First-principles data

Within transition-state theory with Eckart tunneling on ωB97M-V//ωB97X-D3(BJ), the gas-phase ligand-exchange reaction Al(CH$_3$)$_2$Cl + SiCl$_4$ → Al(CH$_3$)Cl$_2$ + SiCl$_3$CH$_3$ (remark: not checked against measurements) is found to have a log₁₀[k$_∞$(100 °C)/(cm³ molec⁻¹ s⁻¹)] of -28.4, a log₁₀[k$_∞$(200 °C)/(cm³ molec⁻¹ s⁻¹)] of -25.6, a log₁₀[k$_∞$(300 °C)/(cm³ molec⁻¹ s⁻¹)] of -23.8 and a log₁₀[k$_∞$(400 °C)/(cm³ molec⁻¹ s⁻¹)] of -22.6. An O atom (bonded to 2 In and 1 Ga; 2.95 Å from the defect) at interstitial H (charge -1; as a hydroxyl; nearest metals Zn at 2.4 Å, In at 2.7 Å, In at 2.8 Å, Zn at 2.9 Å and In at 2.9 Å) in low-density a-InGaZnO$_4$ model with ρ = 4.75 g·cm⁻³ was studied in r²SCAN (remark: not checked against measurements; a learned potential made the glass; metals trap two of the electrons, and in HSE06 such forms are almost never as stable as charge +1; includes a lasting rearrangement of the glass; without the cell's charged background, about 0.2 eV higher per unit of positive charge; with the core hole its sign may differ), where its O 1s XPS binding energy shift (initial-state approximation) referenced to the mean of all O sites in the defect-free film equals -0.13 eV and its O 1s BE shift (initial state only, same atom, defective minus pristine) equals 0.12 eV. Within r2SCAN-D4//ωB97X-D3(BJ), the gas-phase addition of HI to RuO$_4$ to form RuO$_3$(OH)I (remark: not checked against measurements; a species has a lower, rearranged form) is found to have an enthalpy change from reactants to products at 298 K of 55.8 kJ/mol. A C atom (bonded to 2 H and C, and to Ni of the surface; one of 2 alike) of intact adsorbed C2H4 on clean NiAl(110) slab (surface concentration Γ = 1.08 nm⁻²) was studied in r2SCAN ΔSCF on r2SCAN+rVV10 geometries (remark: not checked against measurements), where its E$_B$(C 1s) + Φ(adsorbate-free surface) − E$_B$(C 1s, C bonded to 2 H and C in C$_2$H$_4$ gas) equals -2.05 eV, its initial-state contribution to the C 1s core-level shift relative to C bonded to 2 H and C in gas-phase C$_2$H$_4$ (work function of the adsorbate-free surface added) equals 1.56 eV and its final-state contribution to the C 1s core-level shift relative to C bonded to 2 H and C in gas-phase C$_2$H$_4$ after adding the work function of the adsorbate-free surface equals -3.61 eV. Within ωB97M-V//r2SCAN+rVV10, bis(tert-butylimido)bis(dimethylamido)molybdenum adsorbed on a full inhibitor layer of butylphosphonic acid (bound by BuPO3H2 + OH* → PC4H10O3* + H2O; 3.4 per nm²), less one molecule per cell, on amorphous SiO2 with 4.1 OH per nm² (1.45 nm² cell) (remark: not checked against measurements; one patch of a glass that a learned potential made; the slab has a lower form) is found to have a ΔE$_{ads}$ for the molecularly adsorbed state (negative = stable) of -1.21 eV. Within r2SCAN+rVV10, an adsorbed palladium cluster of 6 atoms on the clean Ti-terminated TiN(111) surface (minimum-energy configuration found, non-reacted with the surface) (remark: this method missed its lab check; a larger cell may hold a lower, longer shape; the slab's magnetism may be an artefact) is found to have a cohesive energy per atom of the adsorbed cluster, including its bonding to the surface, vs. free atoms (positive = bound) of 5.25 eV, an energy to split into supported clusters of 4 and 2 atoms of 0.71 eV and an energy to split into supported clusters of 3 and 3 atoms of 0.69 eV. Co guest atoms at the symmetric (10-13)[1-210] tilt boundary of hcp Ru (1.5 at/nm² of solute) was studied in r²SCAN (remark: this method missed its lab check), where its segregation energy at the most stable site, relative to the most stable site in bulk Ru (negative = bound) equals -0.36 eV. An In atom (neighbours O at 2.15, 2.18, 2.19, 2.26 and 2.43 Å; H at 1.77 Å; nearest metal Zn at 3.10 Å; 1.77 Å from the defect) at interstitial H (charge -1; as H on metal; nearest metals In at 1.8 Å, Ga at 2.4 Å, Zn at 2.6 Å, Zn at 2.7 Å and Ga at 3.3 Å) in amorphous In-Ga-Zn-O (In:Ga:Zn = 1:1:4) was studied in HSE06 on r2SCAN geometries (remark: such values missed their lab check, which had only other elements; a learned potential made the glass; usually not the lowest form at this charge), where its ¹¹⁵In quadrupolar coupling constant C_Q equals -346 MHz and its electric field gradient asymmetry parameter equals 0.58. The reaction O-H* + ZrCl4 → O-ZrCl3* + HCl (first ligand exchange) on hydroxylated wurtzite ZnO(10-10), with 3.0 terminal OH, 3.0 bridging OH and 3.0 H2O per nm² (1.34 nm² supercell) was studied in r2SCAN+rVV10 (remark: other bonds change too; the saddle may be that of another motion), where its ZPE(TS) − ZPE(adsorbed state) equals -0.05 eV and its ZPE correction to the transition state energy, referenced to the separated reactants equals -0.04 eV. Within r2SCAN+SOC, Ta$_3$Sn in Pm-3n, No. 223 (r²SCAN geometry) is found to have a v$_F$ (Fermi-surface average) of 3.04 ×10⁵ m/s. Within rev-vdW-DF2, CHOH* → HCO* + H* on the Si-terminated tetragonal MoSi$_2$(112) surface is found to have an O-H bond length in the transition state (breaking bond) of 1.33 angstrom, a TS imaginary mode frequency with a frozen slab (absolute value) of 1284 1/cm, a net Bader charge of the adsorbate at the transition state of -0.62 e and a change in forward activation energy on including zero-point energy of -0.18 eV. Bis(cyclopentadienyl)dimethylhafnium adsorbed on a full inhibitor layer of acetic acid (bound by AcOH + OH* → C2H3O2* + H2O; 6.7 per nm²) on a-HfO$_2$ with a surface OH coverage of 6.7 per nm² (surface cell area 1.19 nm²) was studied in rev-vdW-DF2//r2SCAN+rVV10 (remark: not checked against measurements; one patch of a glass that a learned potential made), where its ΔE$_{ads}$ for the molecularly adsorbed state (negative = stable) equals -0.71 eV. H interstitial near the amorphous HfO$_2$/amorphous In$_3$GaZn$_2$O$_8$ interface (3.0 Å from interface 1 in a-In$_3$GaZn$_2$O$_8$, bonded to 1 O for q = +1 and to 1 Hf + 1 Zn for q = -1) was studied in HISS (remark: one site in one model; one charge is only metastable; the same calculation in HSE06 missed its lab check), where its +1/0 CTL referenced to the VBM of amorphous In$_3$GaZn$_2$O$_8$ equals 5.89 eV. gaseous WBr2⁻ (sextet, anion of: tungsten dibromide) was studied in r2SCAN-D4//ωB97X-D3(BJ) (remark: a ground state's spin is unsure), where its change in electronic energy from sextet to quartet equals 0.62 eV. Within r2SCAN on HSE06 geometries, Fe on Si's site in diamond cubic Si in Fd-3m (charge +1, spin 3/2, about Cs symmetry, nucleus: Si with 4 Si at 2.35 to 2.38 Å, 3.92 Å from the atom with the most spin) (remark: not fully relaxed; another electronic state than HSE06's; may be spin-contaminated; sensitive to the k-mesh; the isotropic part lacks core polarization) is found to have an isotropic ²⁹Si hyperfine parameter A$_{iso}$ of -6.26 MHz and an anisotropic ²⁹Si hyperfine constant b (A∥ = a + 2b) of -1.23 MHz. An In atom (neighbours O at 2.06, 2.09, 2.13, 2.15 and 2.18 Å; nearest metal Ga at 2.88 Å; 4.7 Å from the defect) at an O vacancy holding one H (charge 0; as H on metal; the missing O was bonded to 2 In and 1 Ga; nearest metals In at 1.9 Å, In at 2.0 Å, Ga at 2.7 Å, In at 3.4 Å and In at 3.6 Å) in amorphous In-Ga mixed oxide with a molar In-to-Ga ratio of 2:1 was studied in HSE06 on r2SCAN geometries (remark: a learned potential made the glass; it may ionize in a larger cell; this form is never the stable one in HSE06), where its site-projected s spin magnetisation (PAW sphere) equals 0.005 electrons, its α minus β p-electron population in the atom's PAW sphere equals 0.000 electrons and its d-orbital spin population in the atom's PAW sphere equals 0.001 electrons.